Simulation summary

| Formula | Space group | Case | Method | Remark | Result | experiment |
|---|---|---|---|---|---|---|
| LiHgN | R3m | lattice parameters set to LiCdN values | r²SCAN | - | mean distance to the nearest neighbour 2.076 Å; mean distance from the Hg site to its 12 nearest neighbours 3.079 Å | - |
| Ba$_{2}$LaNbO$_{6}$ | C2/m | uniaxial strain ∥ [100]: +2%, transverse dimensions constant | mBJ | - | calculated band gap 4.04 eV | - |
| Sr$_{2}$CoO$_{3}$ | Immm | - | HSE | - | volume 14.3 Å³/atom | - |
| KLi$_{2}$LaP$_{2}$ | P-3m1 | - | GGA-PBEsol | - | volume 22.5 Å³/atom | - |
| HfZrTiSe$_{6}$ | P312 | - | optB88-vdW | - | lowest optical phonon at the zone centre (negative if imaginary) 58.70 cm⁻¹ | - |
| ZnGaPO | Pca21 | - | GGA-PBEsol | - | transverse speed of sound in a polycrystal 3.007 km/s; elastic Debye temperature 401.5 K | - |
| InAlS$_{3}$ | R3c | - | r²SCAN | - | mean electron effective mass 0.17 m_e | - |
| ordered Ga$_{0.75}$Al$_{0.25}$P$_{0.5}$As$_{0.5}$ | R3m | +2% (11-20) biaxial strain | GGA-PBEsol | doubtful | static dielectric constant 13.8 | - |
| rock-salt ScN | Fm-3m | - | LDA | - | formation energy -2.34 eV/atom | formation enthalpy -75 kcal/mol (298 K) |
| AgSn$_{4}$ | Ccce | - | LDA | doubtful: it includes the strain energy of another functional's geometry | formation energy 0.00 eV/atom | - |
| Nb$_{2}$W$_{5}$ | R-3m | +1% (0001) biaxial strain | HSE | doubtful: differences from other cells or methods may come from unequal k-meshes, smearings or other settings | lowest optical phonon at the zone centre (negative if imaginary) 146.3 cm⁻¹ | - |
| AgAuAl2Se4 | I-4 | - | PET-OMAD-S (machine-learned potential) | - | volume 24.0 Å³/atom | - |
| ordered Ba$_{2}$Zn$_{0.5}$Cd$_{0.5}$As$_{2}$ | Cm | - | GGA-PBEsol | - | hole mass (harmonic mean over directions) 0.237 m_e; shear modulus (Hill average) 21.82 GPa; Young's modulus (Hill average) 55.29 GPa; Poisson's ratio (Hill average) 0.267; longitudinal speed of sound in a polycrystal 3.510 km/s | - |
| ordered Cs$_{1.5}$Na$_{0.5}$Mo$_{0.5}$W$_{0.5}$O$_{4}$ | P3m1 | +0.5% (0001) biaxial strain | GGA-PBEsol | - | volume 20.3 Å³/atom | - |
| CdAlB$_{4}$ | Immm | - | r²SCAN | - | formation energy 0.32 eV/atom | - |
| CoPdNi$_{2}$ | R3m | +1.2% (0001) biaxial strain | EAM (force field) | - | energy relative to the unstrained cell 3.029 meV/atom; mean in-plane stress, positive in tension 3.199 GPa | - |
| Pb$_{5}$ZnSe$_{6}$ | C2/m | - | r²SCAN | - | volume 27.8 Å³/atom | - |
| Be4CdZn3Te8 | P3m1 | - | HSE | - | calculated band gap 2.13 eV | - |
| HfV2PtS8 | C2/m | - | SevenNet-0 (machine-learned potential) | - | formation energy -0.83 eV/atom | - |
| Nb$_{4}$Ru | R-3m | - | HSE | - | calculated band gap 0.00 eV | - |
| Sc$_{3}$CuO | Pm-3m | - | GGA-PBEsol | without LO-TO splitting | highest zone-center phonon frequency 516 cm-1 | - |
| Sc$_{3}$Bi$_{2}$Te | C2/m | - | r²SCAN | - | density of states within about 0.4 eV of the Fermi level 0.496 states/eV per atom; highest zone-centre vibration of the computed cell 213.0 cm⁻¹ | - |
| MgHfO3 | R3c | - | HSE06+BSE | - | binding energy of the lowest direct exciton 0.815 eV; energy of the lowest bright exciton 6.171 eV; refractive index at 589 nm with excitons 2.051 | - |
| Ba$_{2}$SbZnN | P4/mmm | - | r²SCAN | - | shear modulus (Hill average) 26.27 GPa; Young's modulus (Hill average) 65.57 GPa; elastic constant C11 86.93 GPa; elastic constant C12 13.91 GPa; elastic constant C13 23.14 GPa; elastic constant C33 98.16 GPa | - |